Computed values

## Ir2Al9 [P21/c]
r2SCAN results
average volume of iridium atoms by Bader partitioning: 41.0 Å^3
average volume of aluminum atoms by Bader partitioning: 10.6 Å^3

## AgO5TeV [P21/c]
r2SCAN results
average volume of silver atoms by Bader partitioning: 18.1 Å^3
average volume of vanadium atoms by Bader partitioning: 7.6 Å^3
average volume of tellurium atoms by Bader partitioning: 15.5 Å^3
average volume of oxygen atoms by Bader partitioning: 14.0 Å^3

## Mn2Pd5Si [Pbam]
r2SCAN results
average volume of manganese atoms by Bader partitioning: 10.6 Å^3
average volume of palladium atoms by Bader partitioning: 16.6 Å^3
average volume of silicon atoms by Bader partitioning: 11.6 Å^3

## AlSb4SnZr10 [I422]
r2SCAN results
average volume of zirconium atoms by Bader partitioning: 17.9 Å^3
average volume of aluminum atoms by Bader partitioning: 19.9 Å^3
average volume of tin atoms by Bader partitioning: 28.7 Å^3
average volume of antimony atoms by Bader partitioning: 30.6 Å^3

## Ni4As3SeS4 [R3]
r2SCAN results
average volume of nickel atoms by Bader partitioning: 10.9 Å^3
average volume of arsenic atoms by Bader partitioning: 17.6 Å^3
average volume of selenium atoms by Bader partitioning: 19.0 Å^3
average volume of sulfur atoms by Bader partitioning: 18.1 Å^3

## Ba4CaMg3 [Pmmm]
r2SCAN results
average volume of barium atoms by Bader partitioning: 38.8 Å^3
average volume of calcium atoms by Bader partitioning: 41.0 Å^3
average volume of magnesium atoms by Bader partitioning: 53.9 Å^3

## C3H9AlCl2OSi [P21/c]
r²SCAN+rVV10 results
average volume of aluminum atoms by Bader partitioning: 4.1 Å^3
average volume of hydrogen atoms by Bader partitioning: 7.4 Å^3
average volume of silicon atoms by Bader partitioning: 4.2 Å^3
average volume of carbon atoms by Bader partitioning: 15.0 Å^3
average volume of oxygen atoms by Bader partitioning: 16.5 Å^3
average volume of chlorine atoms by Bader partitioning: 36.7 Å^3

## Ni12AlGe3 [P4/mmm]
r2SCAN results
average volume of nickel atoms by Bader partitioning: 11.2 Å^3
average volume of aluminum atoms by Bader partitioning: 5.0 Å^3
average volume of germanium atoms by Bader partitioning: 12.3 Å^3